r²SCAN+rVV10 gives Re(Te) (next to 3 As) in Ge2As2Te5 (No. 164) (substituted fraction x = 1/20) a mean distance from the doped site to its 3 nearest neighbours of 2.394 Å and a change in volume per atom of -2.395 %.

LAK gives the (110) surface of Na2AgCl3 (I4/mmm) (11.1 Å film) an ionization potential of 5.72 eV.

SevenNet-l3i5 (machine-learned potential) gives Ti3Ni5 (No. 123) a volume of 12.5 Å³ per atom.

WC gives Mg14AgIn (P4/mmm) a density of states within about 0.4 eV of the Fermi level of 0.417 states/eV per atom.

DSH predicts that Sr2TlSbO6 (No. 148) has a calculated widest gap near the Fermi level of 3.239 eV and a calculated gap between filled and empty levels of 3.239 eV.

DFT (PBEsol) predicts that TiRh5 (100) (No. 65) (3.8 Å thin film) has a density of states within about 0.2 eV of the Fermi level of 1.758 states/eV per atom.

r2SCAN meta-GGA predicts that Cl(Se) (next to 2 Bi, 1 La and 3 Li) in Li2LaBiSe4 (No. 10) (substituted fraction x = 1/16) (remark: doubtful) has a substitution energy of -0.14 eV.

SCAN+rVV10 predicts that CaTiF6 (010) (No. 12) (11.6 Å thin film) has an ionization potential of 9.17 eV.

r2SCAN meta-GGA gives Ba2Ca7Se3Te6 (No. 8) a calculated band gap of 1.95 eV.

sX-LDA gives InAsS (No. 11) a calculated band gap of 0.00 eV.

evGW0@r²SCAN gives MgCdZn4O6 (No. 143) a calculated widest gap near the Fermi level of 2.245 eV and a calculated gap between filled and empty levels of 2.245 eV.

HSE06 hybrid DFT gives RbSrSb (No. 129) a bulk modulus of 16 GPa.

r2SCAN meta-GGA predicts that Mg3Ir2PtIn3 (10-10) (No. 189) (13.2 Å thin film) has a work function of 4.10 eV.

r2SCAN meta-GGA predicts that Mg4Ag3Sn (No. 166) has a density of states within about 0.2 eV of the Fermi level of 0.271 states/eV per atom.

HSE06 hybrid DFT gives In2BiSb (No. 115) (remark: doubtful: it includes the strain energy of another functional's geometry) an energy of mixing from InSb and InBi in the F-43m structure of 5.708 meV/atom.

HSE06 hybrid DFT predicts that Ni5Al3 (100) (No. 55) (9.9 Å thin film) has a work function of 4.39 eV.

r2SCAN meta-GGA gives Se substituting for As in Sc4PAsSb2 (P2/m) (1 in 4) a substitution energy of -0.81 eV.

mBEEF gives a neutral H interstitial in FrYPo2 (P63/mmc) (32-atom cell) (remark: doubtful: the moment doesn't fit the electron count, so bands are partly filled on this k-mesh) a net spin moment of the cell of 0.781 μB and a largest spin moment on one atom of 0.099 μB.

MACE-MPA-0 (machine-learned potential) gives neutral H(i) in LuCr4Al8 (No. 139) (relative to the pure elements, supercell of 26 atoms) a formation energy of -0.23 eV.

DFT (PBEsol) gives VAl5 (No. 182) a lowest optical phonon at the zone centre (negative if imaginary) of 148.3 cm⁻¹.

r2SCAN meta-GGA predicts that neutral V(C) (site 2 of 2) in Ta5Nb3C2N2 (No. 156) (48-atom simulation cell) has a density of states within about 0.4 eV of the Fermi level of 0.414 states/eV per atom.

DFT (PBEsol) predicts that CoPt2 (100) (No. 139) (5.4 Å thin film) has a density of states within about 0.2 eV of the Fermi level of 1.134 states/eV per atom, a spin polarisation near the Fermi level of -35.67 % and a largest spin moment on one atom of 2.100 μB.

DFT (PBEsol) gives a slab model of the (001) surface of Ta3Mo4 (roughly 11 Å in thickness, a {100} face of the cubic parent, outermost molybdenum substituted with tungsten) a mean distance to the nearest neighbour of 2.718 Å, a height between the outermost atoms of 9.393 Å and a distance from a replaced site to the nearest atom of the rest of the film of 2.684 Å.

r²SCAN+rVV10 gives neutral Pb(Cd) in Pb2CdSe3 (No. 164) (relative to the pure elements, supercell of 24 atoms) (remark: doubtful: it includes the strain energy of another functional's geometry) a formation energy of -0.03 eV.